Calculated properties

DFT (PBEsol) gives KSrP [R-3m] a lowest ω_opt(Γ) (< 0 if imaginary) of 79.19 1/cm, a lattice thermal conductivity at 300 K, averaged over x, y and z of 1.948 W/(m·K), a lattice thermal conductivity perpendicular to the c axis at 300 K of 1.751 W/(m·K), a lattice thermal conductivity parallel to c (300 K) of 2.342 W/(m·K) and a Tr(κL)/3 at 300 K with zero isotopic mass variance of 1.952 W/(m·K).